r2SCAN run on a-InGaZnO4 (cooling rate 270 K/ps), O atom (bonded to 2 In and 2 Zn; 2.96 Å from the defect) at interstitial H (charge +1; as a hydroxyl; nearest metals Zn at 2.4 Å, Zn at 2.5 Å, Zn at 2.6 Å, Ga at 2.6 Å and In at 2.6 Å) (remark: not checked against measurements; a learned potential made the glass; without the cell's charged background, about 0.2 eV higher per unit of positive charge; with the core hole its sign may differ) finished: initial-state O 1s binding-energy shift (relative to its element's mean in the defect-free film) = -0.12 eV, initial-state O 1s binding-energy shift (relative to the same atom without the defect) = 0.15 eV